DFT results

Crystal, Space group, Theory, Hull distance [meV per atom], Cohesive energy per atom [eV per atom], ρ_calc [g/cm³], Spin-orbit-corrected formation energy per atom [eV per atom]
RbIrPoO6, P312, r2SCAN, 36, 4.01, 6.03, -0.929